compound; symmetry; system; method; remark; result
hydroxylated rutile SnO2(110) with 4.7 terminal and 4.7 bridging OH per nm²; -; "S atom (in SH; bonded to H, and to Sn of the surface; accepting 2 H bonds from O, donating an H bond to O) of the adsorbed product of the step OH* + H2S → SH* + H2O, adsorption density 0.78 nm⁻²"; HSE06 ΔSCF on r2SCAN+rVV10 geometries; "not checked against measurements; the product may have lower forms"; core-level S 2p3/2 binding-energy shift (relative to S bonded to 2 H in gaseous H2S) -2.77 eV
InN; P6_3mc; wurtzite-type, stretched along [10-10] with transverse and shear stresses relaxed to zero; PBEsol; not checked against measurements; engineering tensile strain at the peak stress 17.5 %
cubic zinc-blende Al0.75Sc0.25N with 8.33% of the cations substituted by Mg and 8.33% by Zr; -; fully relaxed Al28Sc12Zr4Mg4N48 supercell, one special quasi-random structure; r2SCAN; not checked against measurements; energy relative to the wurtzite phase 119.2 meV per formula unit
lone Bi adatom on stepped Rh(111) at the B step (triangular microfacet); -; -; transition-state theory on RPBE with PBEsol's prefactor; the same calculation in r2SCAN+rVV10 missed its lab check on barriers; "rate per path of descending the step by a hop (25 °C) 140 s⁻¹; rate per path of descending the step by a hop (100 °C) 14000 s⁻¹; rate per path of descending the step by a hop (250 °C) 2.6e+06 s⁻¹; rate per path of descending the step by a hop (400 °C) 4.7e+07 s⁻¹"